First-principles data

Q: What does r²SCAN+rVV10 give for KBaCu<sub>2</sub>Te<sub>4</sub> [#107]?
A: The volume per atom is 28.7 A^3/atom.

Task: estimate the r2SCAN result for Zn4O3S [I-42m].
Answer: calculated E<sub>g</sub>^dir 1.31 eV

Task: estimate the HSE06 result for Cu<sub>3</sub>VTe<sub>2</sub>S<sub>2</sub> [#35].
Answer: calculated E<sub>g</sub>^dir 1.57 eV

Q: What does r2SCAN give for Ba<sub>4</sub>In<sub>2</sub>Te<sub>2</sub>Se<sub>5</sub> [#127]?
A: The theoretical density is 5.50 g/cm³, the energy relative to competing phases is 0 meV atom⁻¹ and the E<sub>coh</sub> per atom is 4.03 eV/atom.

Q: What does r2SCAN give for BaPd<sub>8</sub>As<sub>4</sub> [#87]?
A: The theoretical density is 8.80 g/cm³, the energy relative to competing phases is 13 meV atom⁻¹, the E<sub>coh</sub> per atom is 4.13 eV/atom and the density of states at the Fermi level is 0.41 per eV per atom.

Task: estimate the r²SCAN+rVV10 result for BaCu<sub>2</sub>As<sub>2</sub> [#139].
Answer: unscreened plasma frequency along a 4.65 eV, intraband plasma frequency for b-axis polarisation 4.65 eV, c-axis plasma frequency 3.23 eV and largest principal value of the plasma frequency tensor 4.65 eV

Task: estimate the r²SCAN+U result for MgGaTi(PO<sub>4</sub>)<sub>3</sub> [#161].
Answer: four-phonon contribution to the total scattering rate of heat-carrying phonons at 300 K (BTE, r2SCAN+U) 16.3 %

Task: estimate the HSE06 result for YSb5O14 [Pnma].
Answer: calculated E<sub>g</sub>^dir 1.93 eV